Simulation summary

Task: estimate the r²SCAN+rVV10 on r²SCAN geometries result for interstitial Ag in a-SiCN:H with 39 at.% H (q = +2, EF = Eg/2 above the VBM, average of the lowest-energy sites of all cells) (remark: not checked against measurements; the glass is a bond-switching model; charge or spin leaves the guest in some cells).
Answer: solution energy referenced to bulk Ag 4.59 eV and solution energy relative to an isolated Ag atom 1.42 eV

Q: What does transition-state theory on RPBE//r²SCAN+rVV10 give for the ligand transfer F* + CH3COOH → CH3COO* + HF, which hands CH3COO to a top Hf atom (originally bonded to 6 F) on HfF4 (100) surface (lateral cell area of 1.52 nm²) (remark: r2SCAN+rVV10 missed its lab check on barriers)?
A: The log10 of the rate in s⁻¹ at which a free site reacts over the barrier with the gas at 1 Torr, 350 °C is -4.8, the log10 of the surface reaction rate constant in s⁻¹ at 150 °C, from the adsorbed state is -0.9, the log10 of the surface reaction rate constant in s⁻¹ at 250 °C, from the adsorbed state is 1.7 and the log10 of the surface reaction rate constant in s⁻¹ at 350 °C, from the adsorbed state is 3.4.

Q: What does PBEsol on rescaled r²SCAN geometries give for a free-standing (110) nanofilm (thickness 1.91 nm) of ScAl (space group No. 221) (number of atomic layers: 8, T: 300 K, transport axis: [001]) (remark: not checked against measurements)?
A: The ballistic Landauer conductance per width is 9.55 G₀/nm, the area-normalized ballistic conductance is 0.391 ×10¹⁵ S/m², the conductance per unit cross section relative to bulk in the ballistic limit is 1.05 and the conductivity relative to bulk at the same constant relaxation time is 0.918.

Task: estimate the ωB97M-V//r²SCAN+rVV10 result for dicobalt hexacarbonyl tert-butylacetylene adsorbed on bare β-Si3N4(0001) (molecular adsorption, coverage 0.67 nm⁻²) (remark: not checked against measurements; partly dissociated, with a bond stretched by over 18%; the surface is metastable, as it has a lower form; at best metastable, as a reacted form is lower in r2SCAN+rVV10; a bond of the surface opens).
Answer: E_slab+ads − E_slab − E_ads,free -7.82 eV

Q: What does r²SCAN give for an In atom (with a share of the trapped electrons; neighbours O at 2.14, 2.15 and 2.26 Å; nearest metal In at 2.85 Å; 2.05 Å from the defect) at an O vacancy (charge 0; the missing O was bonded to 3 In and 1 Zn; nearest metals In at 2.1 Å, In at 2.1 Å, Zn at 2.6 Å, In at 2.9 Å and Zn at 3.7 Å) in a-InGaZnO (In:Ga:Zn = 10:1:1) (remark: not checked against measurements; a learned potential made the glass; with the core hole its sign may differ)?
A: The initial-state In 1s core-level shift (CLS) from the mean In binding energy in the defect-free film is 0.60 eV and the initial-state chemical shift of the In 1s XPS binding energy from the same atom's defect-free value is -0.05 eV.

Task: estimate the r²SCAN+rVV10 result for a Pb-on-In substitution (PbIn) in ordered In0.75Al0.25As (space group No. 215) (ordered alloy).
Answer: net atomic charge of Pb from Bader analysis, defect charge state +1 0.62 e

Q: What does rev-vdW-DF2 give for an ordered monolayer of the thiol C12H10S (R-SH → RS* + H*, R = biphenyl-4-yl, H* on a surface anion) on rutile TiO2, clean (110) surface (1-molecule cell, 2.61 molecules/nm²) (remark: sensitive to the slab's thickness)?
A: The mean number of surface anchoring bonds is 1 per molecule and the adsorbate sulfur to surface titanium bond length is 2.42 Å.

Task: estimate the HSE06 on r²SCAN geometries result for BeTe (space group No. 216) (under (111)[-1-12] shear, all other stress components relaxed) (remark: the same calculation in r2SCAN missed its lab check).
Answer: ideal shear strength (estimated at the r2SCAN peak strain) 11.1 GPa